When In2GaP3 (Imm2) (+0.8% uniaxial strain along [010]) is calculated with DFT-PBEsol, the frequency of the lowest Γ-point optical mode (negative values denote imaginary frequencies) is 66.11 cm-1. We ran PBE+D3(BJ) on NbReS4 (P-6m2) and found that its enthalpy of formation is -0.80 eV/atom. We ran DFT-PBE on tetragonal HfTiZr2O8 (P-42m, #111) (under uniaxial strain of -1.5% in the [001] direction) and found that its ΔE vs. the undeformed cell is 2.520 meV atom⁻¹ and its axial stress under uniaxial loading (tensile positive) is -4.663 GPa. We ran PBE+D3(BJ) on tetragonal calcium fluoride (P4/mmm, #123) (remark: doubtful: it includes the strain energy of another functional's geometry) and found that its structural energy difference relative to the Pnma form is 203.4 meV atom⁻¹.